vdW-DF-C09 gives tetragonal Cu₂CrS₄ (P4̄2m) a volume of 18.9 Å³ per atom. LC-ωPBE predicts that a neutral vacancy on the vanadium sublattice (site 2 of 2) in rhombohedral Cs₂NaVF₆ (R3̄m) (40 atoms per supercell) (remark: doubtful) has a calculated width of the largest electronic gap close to E_F of 1.520 eV. r²SCAN gives rhombohedral Ni₂CuGe₄ (R3̄m) a volume of 14.8 Å³ per atom. BEEF-vdW predicts that a neutral C interstitial in Ta5BGe3 (P63/mcm) (36-atom cell, from the pure elements) (remark: doubtful: it includes the strain energy of another functional's geometry) has an E_form of 2.77 eV.